First-principles data

SiC (Cmmm, no. 65), under biaxial strain of -0.8% in the (001) plane by r2SCAN+D3(BJ) → E_strained − E_unstrained 1.738 meV atom⁻¹, average in-plane stress (tensile positive) -2.421 GPa
BeCu2 (I4/mmm) by DFT (PBEsol) → bulk modulus K 161 GPa
SiSn (P6₃mc, no. 186), +2% (0001) biaxial strain, out-of-plane dimension fixed by hybrid DFT (HSE06) → theoretical band gap 0.6 eV
WMoTiC3 (P-6) by BEEF-vdW → density of states N(E) averaged over approximately EF ± 0.2 eV 0.749 states/eV per atom
BiCuSeO (P4/nmm), +0.75% biaxial strain in the (001) plane by PET-OMAD-S (machine-learned potential) → volume 17 Å3/atom
ScAt₃ (Cmcm, no. 63) by r2SCAN+D3(BJ) (remark: without LO-TO splitting) → highest phonon wavenumber at q = 0 (without LO–TO splitting) 223 cm^-1
ZnTiO3 (P-1), -1% biaxial strain in the (001) plane by DFT (r2SCAN) → volume 14 Å3/atom
PbCd₃Se₃Te (Pmm2, no. 25), under biaxial strain of -1.5% in the (010) plane by DFT (r2SCAN) → volume 33 Å3/atom
ScIn₃O₆ (P6̄m2, no. 187) by DFT (r2SCAN) → conduction-band effective mass 0.25 m_0
Sr2CuSi (R3m), on the lattice of Sr2CuGa by DFT (r2SCAN) (remark: doubtful: two programs disagree under PBEsol) → density of states N(E) averaged over approximately EF ± 0.2 eV 0.595 states/eV per atom, Drude plasma frequency for light polarized in the basal plane 2.959 eV, ħω_p,c 1.566 eV, (ρλ)_avg over directions 30.09 10⁻¹⁶ Ω m², resistivity–mean free path product in the basal plane 23.72 10⁻¹⁶ Ω m², c-axis resistivity–mean free path product 65.14 10⁻¹⁶ Ω m²
Pb₄GeSn₃ (Amm2, no. 38), under biaxial strain of -0.8% in the (010) plane by PET-MAD-S 1.6 (machine-learned potential) → wavenumber of the lowest-lying optical phonon at the Brillouin zone centre (negative if imaginary) 21.25 cm^-1
TaCoPtZn (I4̄m2, no. 119) by DFT (r2SCAN) → density of states N(E) averaged over approximately EF ± 0.2 eV 0.302 states/eV per atom, mean magnitude of the group velocity on the Fermi surface 2.691 10⁵ m/s